Simulation summary

crystal; symmetry; system; theory; remark; surface formation energy [J m⁻²]
rhombohedral Br3 In1 Sn1 (11-20); R3c; t_film = 11.9 Å; HSE; doubtful: it includes the strain energy of another functional's geometry; 0.1
tetragonal Ir2 Mg1 Ta1 (110); P4/mmm; t_film = 6.3 Å; DFT-LDA; doubtful: it includes the strain energy of another functional's geometry; 2.7
Sn2Zr3Se8; C2/m; (110) surface, 13.3 Å film; HSE; -; 0.3
tetragonal Nb2 Sn1 (001); I4/mmm; t_film = 9.1 Å; r2SCAN+SOC; -; 3.1